DFT results

Task: estimate the WC result for the (100) surface of Ca2GeP2 (space group Cmc21) (5.7 Å film).
Answer: work function 2.98 eV

Task: estimate the GGA-PBEsol result for a (001) slab of orthorhombic Ag2 Cl1 F2 (space group Fddd) (9.5 Å film).
Answer: work function 6.32 eV

Task: estimate the WC result for a (100) slab of monoclinic Ag7 In3 (space group C2/m) (21.9 Å film).
Answer: work function 4.01 eV

Task: estimate the GGA-PBEsol result for a (0001) slab of hexagonal Hg3 Sr1 (space group P6₃/mmc) (5.1 Å film).
Answer: work function 3.45 eV

Q: What does r²SCAN+SOC give for the (10-10) surface of Sr3RhIn3Sn2 (space group P-62m) (20.0 Å film)?
A: The work function is 3.08 eV.

Q: What does N12 give for Bi substituting for Se (next to 3 Ga) in a sheet of GaAlSe2 (5.56% Bi) (remark: doubtful)?
A: The work function is 4.72 eV.

Task: estimate the r²SCAN result for a (110) surface slab of Al5 Cu2 Ni2 Ru1 (about 8 Å thick (on the ordered crystal's own axes), with Ti for the outermost Al).
Answer: work function 4.26 eV

Q: What does GGA-PBEsol give for a (11-20) surface slab of Au1 Ba2 Cu1 (about 9 Å thick, with Li for the outermost Au)?
A: The work function is 2.59 eV.

Q: What does GGA-PBEsol give for a (101) slab of tetragonal Ba1 Co4 P4 Y1 (space group P4/mmm) (14.1 Å film)?
A: The work function is 4.47 eV.

Task: estimate the r²SCAN+SOC result for a (110) slab of cubic ordered Mg₀.₅Zn₀.₅Ag (space group Fm-3m) (6.8 Å film).
Answer: work function 4.25 eV

Q: What does r²SCAN give for a (110) surface slab of Au2 In1 Th1 (about 12 Å thick, with Pd for the outermost Au)?
A: The work function is 3.24 eV.

Q: What does HSE give for a (110) slab of orthorhombic hafnium digermanide (space group Cmcm) (3.7 Å film)?
A: The work function is 3.58 eV.

Task: estimate the HISS result for a (100) film of CaAgCuSi2 (about 8 Å thick, with Zn for the outermost Ag) (remark: doubtful: the k-mesh, or the interpolation on it, may be too coarse).
Answer: work function 3.98 eV

Q: What does r²SCAN give for a (10-10) slab of hexagonal Ga3 Mn1 Y2 (space group P6₃/mmc) (14.3 Å film)?
A: The work function is 3.02 eV.

Q: What does r²SCAN give for a (110) slab of tetragonal ordered Ta₀.₈Nb₀.₂Mo (space group P4/mmm) (4.5 Å film)?
A: The work function is 4.56 eV.

Q: What does HISS give for a (100) slab of tetragonal Ca1 Mn1 Sb2 (space group P4/nmm) (8.6 Å film) (remark: not the ground state; doubtful)?
A: The work function is 4.14 eV.

Task: estimate the GGA-PBEsol result for Al substituting for Ti in a sheet of HfTi2Te6 (1 in 8).
Answer: work function 4.88 eV

Q: What does HSE give for a (101) slab of tetragonal Ag1 Ba4 In1 (space group P4/mmm) (15.9 Å film)?
A: The work function is 2.26 eV.

Task: estimate the r²SCAN result for a (110) surface slab of platinum digermanide (about 11 Å thick, with Ir for the outermost Pt).
Answer: work function 4.79 eV

Task: estimate the WC result for a (001) slab of monoclinic Ni1 Pd1 (space group C2/m) (8.6 Å film).
Answer: work function 4.90 eV

Task: estimate the GGA-PBEsol result for a (110) slab of tetragonal Al4 Co5 Fe1 (space group P4/mmm) (4.0 Å film).
Answer: work function 4.76 eV

Task: estimate the r²SCAN+rVV10 result for a (100) slab of orthorhombic Co1 Hf1 Si3 (space group Cmmm) (3.8 Å film).
Answer: work function 4.78 eV

Q: What does GGA-PBEsol give for a (010) slab of orthorhombic Al5 Ti1 (space group Cmmm) (12.5 Å film)?
A: The work function is 4.33 eV.

Q: What does r²SCAN give for the (11-20) surface of Ti3WRu4 (space group R-3m) (4.3 Å film)?
A: The work function is 4.44 eV.

Q: What does DFT-LDA give for a (100) slab of orthorhombic Au3 Sc1 (space group Pmmn) (7.2 Å film)?
A: The work function is 4.78 eV.

Task: estimate the vdW-DF2 result for a (010) film of TaMoSi (about 12 Å thick ({100} on the underlying tetragonal axes)).
Answer: work function 3.83 eV

Task: estimate the r²SCAN result for the (100) surface of Ni2ZrGe2 (space group I4/mmm) (5.7 Å film).
Answer: work function 4.50 eV

Q: What does vdW-DF2 give for a (100) slab of tetragonal Ru1 V7 (space group I4/mmm) (10.5 Å film)?
A: The work function is 4.89 eV.

Task: estimate the HSE12 result for the (001) surface of Y3Fe4Ga4 (space group I-43m) (3.6 Å film).
Answer: work function 4.69 eV

Q: What does r²SCAN give for the (10-11) surface of BaMg2Ag2Ga2 (space group R-3m) (11.6 Å film)?
A: The work function is 3.44 eV.

Task: estimate the r²SCAN result for a (11-20) slab of rhombohedral Ga1 La4 Zn3 (space group R-3m) (10.4 Å film).
Answer: work function 2.85 eV

Task: estimate the GGA-PBEsol result for a (100) slab of tetragonal Au4 Ti1 (space group I4/m) (6.5 Å film).
Answer: work function 5.15 eV